1. β-Ga2O3 [C2/m], Ti on Ga's site, octahedral Ga site, charge +1, no free-carrier scattering, 1e20 defects/cm³, averaged over directions: HSE06 (partly with r2SCAN force constants) + T-matrix and Boltzmann transport (remark: the same calculation in r2SCAN missed its lab check on dopants that give free carriers; the defect's scattering is probably a little low; the change in the bonds probably reaches beyond the atoms calculated) lattice thermal conductivity (LTC) at T = 200 K 25.6 W/(m K), lattice thermal conductivity (LTC) at T = 400 K 11.3 W/(m K), lattice thermal conductivity (LTC) at T = 600 K 7.39 W/(m K)
2. amorphous InGaZnO_x (In/Ga/Zn molar ratio 1/3/2), O atom (neighbours Zn at 1.99 Å (which has 4 O), Ga at 2.06 Å (5 O), In at 2.22 Å (5 O), In at 2.39 Å (4 O); 3.49 Å from the defect) at an O vacancy holding one H (charge 0; as H on metal; the missing O was bonded to 1 In, 1 Ga and 1 Zn; nearest metals Zn at 1.9 Å, In at 2.2 Å, Ga at 2.9 Å, Zn at 3.3 Å and Zn at 3.7 Å): r²SCAN (remark: a learned potential made the glass; this form is never the stable one in HSE06) spin-up minus spin-down s-electron count in the atomic PAW sphere 0.005 electrons, atomic p spin population (PAW sphere) 0.056 electrons
3. otherwise clean Si(001)-2×1, reaction AlCl2* → AlCl* + Cl* (decomposition of an adsorbed fragment; the group's Cl moves to a surface Si atom that is two bonds from its site, and its Al atom bonds to a surface Si atom that is three or more bonds from its site) at the two atoms of one dimer (Si-AlCl2 and Si-Cl), 2.36 nm² cell: RPBE//r2SCAN+rVV10 (remark: r2SCAN+rVV10 missed its lab check on barriers; the saddle may be that of another motion; the surface rearranged as it relaxed) activation energy referenced to an intermediate 0.31 eV, reverse reaction barrier measured from an intermediate 0.31 eV, overall activation energy, largest rise from any state to a later one 0.40 eV
4. interstitial O near the interface of amorphous HfO2 on amorphous In3GaZn2O8, 5.8 Å into the amorphous In3GaZn2O8 from interface 2, bonded to 1 O at charge +2, bonded to 1 Ga + 2 In + 1 Zn at charge -2: HISS (remark: one site in one model; the defect moves or rebonds away from this site; not converged with the cell's size; the same calculation in HSE06 missed its lab check) U_eff (q = 0) 1.29 eV, U_eff (q = -1) -0.69 eV
5. the Si adatom on Si/Ta-terminated CuAl2-type Ta2Si(110), ideal cut, lowest-energy termination: r²SCAN (remark: not checked against measurements; this ideal face wouldn't be stable in equilibrium) effective formation energy, measured from the perfectly stoichiometric bulk crystal at 300 °C 0.14 eV
6. one K atom on free-standing pristine graphene: RPBE on r2SCAN+rVV10 geometries (remark: not checked against measurements; assumes that the spin changes freely) activation energy for penetration of the sheet from the site where it lands 15.23 eV
7. gas-phase reaction Fe(tfac)2 → Fe(tfac) + tfac, tfac: trifluoroacetylacetonato: a collision-limit estimate on ωB97M-V//PBE0-D3(BJ) (remark: not checked against measurements; a ground state's spin is unsure) maximum possible log10 k∞ at 200 °C, k∞ in s⁻¹ -32.5, maximum possible log10 k∞ at 300 °C, k∞ in s⁻¹ -23.2, maximum possible log10 k∞ at 400 °C, k∞ in s⁻¹ -16.6
8. hexagonal Ru (ruthenium) [No. 194], V_Ru at the I_2 basal-plane stacking fault on (0001): RPBE on r2SCAN geometries (remark: not checked against measurements; the reference site may not be converged) segregation energy at the site closest to the fault plane (negative = bound) -0.224 eV
9. amorphous SiO2 with 4.1 OH per nm², (1-ethyl-1,4-cyclohexadiene)(ethylbenzene)ruthenium adsorbed on a full inhibitor layer of acetic acid (bound by AcOH + OH* → C2H3O2* + H2O; 3.4 per nm²), less one molecule per cell,, 1.45 nm² cell: r2SCAN+rVV10 (remark: crowded by its periodic images; one patch of a glass that a learned potential made; the slab has a lower form) shortest distance from the molecule's H to the surface's Si 2.80 Å, vertical distance of the precursor's Ru above the undisturbed layer's highest heavy atom 0.2 Å, net Bader charge on the adsorbed molecule 0.03 e
10. an isolated pair of neutral S and Ba atoms, lowest electronic state found, spin-unrestricted: scalar-relativistic r2SCAN ⟨S²⟩ at 1.2 Å 2.01, ⟨S²⟩ at 1.3 Å 2.00, ⟨S²⟩ at 1.4 Å 0.00, ⟨S²⟩ at 1.5 Å 0.00, ⟨S²⟩ at 1.6 Å 0.15, ⟨S²⟩ at 1.8 Å 0.00
11. first transition state in the aqueous cleavage of the Si-O bond of Si(OH)3-OH by HO2⁻ (keeping its O-O bond), 3 further explicit waters, etchant at 1 mol/L, associative path; at this point: Si-O forms: B3LYP-D4/C-PCM silicon–oxygen separation along the bond to the leaving group 1.650 Å, imaginary frequency (absolute value) 137 1/cm, r(Si–O, forming) 2.346 Å, angle of the bond being formed to the leaving-group bond 85 °
12. amorphous InGaZnO4 of low density (4.75 g/cm³), O atom (bonded to 1 In and 3 Zn; 2.96 Å from the defect) at interstitial H (charge -1; as H on metal; nearest metals Zn at 1.7 Å, In at 1.8 Å, Zn at 2.9 Å, In at 3.2 Å and Ga at 3.3 Å): HSE06 on r2SCAN geometries (remark: such values missed their lab check; a learned potential made the glass; usually not the lowest form at this charge) ¹⁷O quadrupolar coupling constant C_Q -2.90 MHz
13. Si2H6 adsorbed on a free monolayer of MoS2, with one top S in 16 missing, coverage 0.72 per nm², reacted: split into SiH2 (on Mo) and SiH4 (unbound), 1 Si-H and 1 Si-Si bonds opened and 1 Si-H bond formed: ωB97M-V//r2SCAN+rVV10 (remark: not checked against measurements; other products may be lower) E_ads for reactive adsorption from the gas phase (negative if exothermic) -1.97 eV
14. free-standing HfO2 slab (parent phase: tetragonal P42/nmc, orientation: (112), cation layers: 8), indices w.r.t. 3.6×3.6×5.2 Å cell, O swapped for 2 F on both sides, 1× per side per 36 Å²: r2SCAN+rVV10 (remark: not checked against measurements; it may have no barrier to the lower form; only metastable; the k-mesh can miss a band edge) E_vac − E_VBM averaged over both surfaces 8.68 eV, depth of the conduction band minimum below the vacuum level, averaged over both faces 3.82 eV, calculated electronic band gap (counting any surface states) 4.9 eV
15. 3C-SiC [F-43m], Pb on Si's site, neutral, 1e20 defects/cm³: HSE06 (partly with r2SCAN force constants) + T-matrix and Boltzmann transport (remark: the same calculation in r2SCAN missed its lab check; from a small supercell, whose images affect the defect strongly) phonon thermal conductivity at 300 K with the defect's mass mismatch but unchanged force constants 174 W/(m K), lattice thermal conductivity at 300 K with defect scattering from force-constant changes only 382 W/(m K)
16. amorphous InGaZnO_x (In/Ga/Zn molar ratio 5/1/6), Zn atom (neighbours O at 1.95, 2.03, 2.03 and 2.06 Å; nearest metal In at 2.97 Å; 3.75 Å from the defect) at an O vacancy (charge +2; the missing O was bonded to 4 In; nearest metals In at 1.8 Å, In at 2.2 Å, In at 2.2 Å, In at 2.8 Å and In at 3.6 Å): LAK on r2SCAN geometries (remark: such values missed their lab check; a learned potential made the glass; includes a lasting rearrangement of the glass) ⁶⁷Zn quadrupolar coupling constant C_Q -15.8 MHz, EFG tensor asymmetry 0.84
17. adsorbate-free β-Si3N4(0001), C atom (in CH3; bonded to 3 H, and to Si of the surface; one of 3 alike) of reacted GaMe3 (split into Ga (on N) and 3 × CH3 (on Si)), adsorption density 0.67 nm⁻²: HSE06 ΔSCF on r2SCAN+rVV10 geometries (remark: not checked against measurements; the surface is metastable, as it has a lower form; other products may be lower) E_B(C 1s) − E_B(C 1s, C bonded to 3 H and Ga in gas-phase GaMe3) -0.15 eV
18. O2 adsorbed on hydroxylated rutile SnO2(110), with 4.7 terminal OH and 4.7 bridging OH per nm², coverage 0.78 per nm², intact: r2SCAN+rVV10 (remark: not checked against measurements; depends on the slab's thickness) adsorption energy E_ads (negative = exothermic) -0.15 eV
19. O interstitial in amorphous In-Zn-O (In:Zn = 2:1), at a site where it rests at charge 0 as a peroxide ion, with O bonded to Zn at 1.96 Å, In at 2.20 Å, In at 2.56 Å, and O bonded to Zn at 2.03 Å, In at 2.23 Å, Fermi level at the conduction band minimum, against ½O2: r²SCAN (remark: a learned potential made the glass; not checked against measurements, and a related check on crystals missed; a single hole may be bound too weakly; one site in one model) formation energy in charge state -1 0.25 eV
20. Mo [Im-3m], step along [1-11] on the (110) surface, unreconstructed, one layer high, from the vicinal (4 3 -1) surface with terraces 8.9 Å wide, for the Mo atom with 12 neighbours within 3.25 Å: PBEsol z − z_bulk (z along the outward normal of the vicinal surface) 0.04 Å, mean bond-length relaxation (d − d_bulk)/d_bulk -0.5 %, centroid of the occupied d-projected DOS with respect to E_F -2.54 eV
21. CuAu-type In0.5Ga0.5As, complex formed by the H interstitial and a C substitutional on As, alternating In and Ga (001) planes (real alloy largely random), charge state 0: r²SCAN mean Bader charge on 2 As atoms at 4.2 Å from the defect centre -0.70 e, mean Bader charge on 2 As atoms at 4.5 Å from the defect centre -0.71 e
22. amorphous In-Ga-Zn oxide (In:Ga:Zn = 5:1:3), In atom (bonded to 5 O; to 6 O without the defect; 2.82 Å from the defect) at an O vacancy (charge +2; the missing O was bonded to 2 In and 2 Zn; nearest metals Zn at 2.3 Å, In at 2.6 Å, Zn at 2.8 Å, In at 2.8 Å and Ga at 3.1 Å): r²SCAN (remark: not checked against measurements; a learned potential made the glass; includes a lasting rearrangement of the glass; without the cell's charged background, about 0.2 eV higher per unit of positive charge; with the core hole its sign may differ) In 1s binding energy shift in the initial-state approximation, relative to the In mean in the pristine film 0.36 eV, initial-state ΔBE(In 1s) vs. the same atom without the defect 0.31 eV
23. gaseous ScI2, name: scandium diiodide: ωB97M-V without VV10//ωB97X-D3(BJ) total dipole moment 0.14 D
24. Ir [Fm-3m], Mg on Ir's site at the 1/2⟨110⟩ 60° dislocation, Burgers vector 1/2⟨110⟩, line along ⟨110⟩, glide plane (111), one defect per 8.1 Å of line: RPBE on PBEsol geometries (remark: the same calculation in r2SCAN missed its lab check in other metals) dislocation binding energy E_b (E_b > 0 means attraction) 0.69 eV
25. c-boron nitride, nitrogen–boron divacancy, charge -2, atom: B with 3 N at 1.55 Å, 1.5 Å from the defect: r²SCAN (remark: the vacancy's electrons may be shared out unevenly) B Bader charge q (ground state) 1.75 e, defect-induced change in the Bader charge on boron -0.44 e
26. tetragonal YAg2 [No. 139], crystal structure from r2SCAN: r2SCAN + Boltzmann transport with a constant relaxation time (remark: this method missed its lab check on Hall coefficients for a constant mean free path) 295 K ordinary Hall coeff. (low field, B along a, − for electrons, + for holes) -3.60 ×10⁻¹⁰ m³/C, weak-field ordinary Hall constant at 295 K for a c-axis field (positive if hole-like) 1.16 ×10⁻¹⁰ m³/C, direction-averaged ordinary low-field Hall coefficient R_H at 295 K (negative for electrons) -2.02 ×10⁻¹⁰ m³/C
27. a-HfSiO4, one H2O molecule, guest at the saddle point in one glass model's migration bottleneck, inside a ring with 7 Si and 7 O members, centred 2.25 Å from the nearest atom before gas insertion, tightest contact H to O 2.01 Å: r2SCAN+rVV10 (remark: a learned potential made the glass; for the intact gas, which may also react with the glass; one of the path's saddles is unconfirmed, so the barrier may be too low; a lower path may be missing) 7th highest harmonic vibrational wavenumber of the guest in the rigid glass 220 1/cm, 8th highest harmonic vibrational wavenumber of the guest in the rigid glass 200 1/cm
28. cubic Cu (copper) [No. 225], atomic Se_ads on the (111) face, fcc-site Se* at the step with bonds to 2 Cu(edge) and 1 Cu(terrace), 1 Se* per 7.6 Å of close-packed B step (triangular microfacet), unreconstructed vicinal (332), 11.7 Å terraces: PBEsol (remark: not checked against measurements; on a coarse k-mesh; may be a saddle) relative energy (lowest-energy step site set to zero) 0.27 eV
29. N-substituted Ti5Si3(0001) (one Si replaced in the terminating Si/Ti plane): r2SCAN+rVV10 on rescaled rev-vdW-DF2 geometries (remark: the same calculation in rev-vdW-DF2 missed its lab check on pure metals; the slab may have a lower magnetic state) substitutional incorporation energy (N source: gaseous NH3 minus 3/2 H2, Si sink: crystalline Si) -0.50 eV, energy change on moving the impurity to this site from an equivalent site 5.1 Å below the surface -2.47 eV
30. the gas-phase dissociative ionization e⁻ + AuCl(N2) → AuCl⁺ + N2 + 2 e⁻: PBE0-D3(BJ)//ωB97X-D3(BJ) (remark: not checked against measurements) thermodynamic threshold energy at 0 K 11.56 eV
31. threefold-coordinated Ge atom bonded to two Ge and one O, close to the HfO2/Ge(001) interface, 0.4 Å into the Ge from interface 2, the lower (001) face of Ge against HfO2, total charge +1, reaction: Ge-H + H on an anion → bare Ge + H2: HISS + transition-state theory with a kT/h prefactor (remark: one path at one site in one model; the bonds that change differ from those named; may include a change elsewhere in the stack; the end differs between HSE06 and r2SCAN; not checked against measurements) log10 of the backward rate constant in s⁻¹, including ZPE correction, at 125 °C 8.9, log10 of the backward rate constant in s⁻¹, including ZPE correction, at 400 °C 10.7
32. gas-phase reaction Al(CH3CH(CH2)CH3)2(hfac) → AlH(CH3CH(CH2)CH3)(hfac) + CH3C(CH2)CH3, hfac: hexafluoroacetylacetonate: r2SCAN+rVV10//PBE0-D3(BJ) (remark: the same calculation in ωB97M-V missed its lab check on main-group barriers) Eyring activation enthalpy at 298 K (single step) 167.3 kJ/mol